Calculated properties

When a Cd-on-C substitution in 4H-SiC (4H polytype, hexagonal (h) C site, neutral, 2 unpaired electrons, 1e20 defects/cm³, averaged over directions) is calculated with PBEsol (partly with r²SCAN force constants) + T-matrix and Boltzmann transport (remark: the same calculation in r2SCAN missed its lab check; leaves out scattering by the defect's spin or reorientation; from a small supercell, whose images affect the defect strongly), the lattice thermal conductivity at 300 K with defect scattering from the mass difference only is 153 W m-1 K-1 and the lattice thermal conductivity at 300 K with defect scattering from force-constant changes only is 158 W m-1 K-1.
We ran r²SCAN + T-matrix and Boltzmann transport on a Co-on-In substitution in ZnInGaO4 in R3m (ordered model, charge +1, 1 unpaired electron, no free-carrier scattering, averaged over directions) (remark: this method missed its lab check on dopants that give free carriers; the defect's scattering is probably a little low; leaves out scattering by the defect's spin or reorientation; the change in the bonds probably reaches beyond the atoms calculated; the real, disordered material conducts heat much less well) and found that its lattice thermal conductivity (LTC) with 1 × 10^17 defects/cm^3 at T = 300 K is 24.0 W m-1 K-1, its lattice thermal conductivity (LTC) with 1 × 10^18 defects/cm^3 at T = 300 K is 23.9 W m-1 K-1, its lattice thermal conductivity (LTC) with 1 × 10^19 defects/cm^3 at T = 300 K is 23.6 W m-1 K-1, its phonon thermal conductivity at 300 K and a defect density of 1 × 10²⁰ cm⁻³ is 21.4 W m-1 K-1 and its lattice thermal conductivity (LTC) with 1 × 10^21 defects/cm^3 at T = 300 K is 14.0 W m-1 K-1.
When substitutional Te in C in Fd-3m (charge +1, 1 unpaired electron, no free-carrier scattering) is calculated with PBEsol (partly with r²SCAN force constants) + T-matrix and Boltzmann transport (remark: the same calculation in r2SCAN missed its lab check on dopants that give free carriers; leaves out scattering by the defect's spin or reorientation; rough, as it's largely extrapolated to long waves; from a small supercell, whose images affect the defect strongly), the lattice thermal conductivity (LTC) with 1 × 10^21 defects/cm^3 at T = 300 K is 67.7 W m-1 K-1.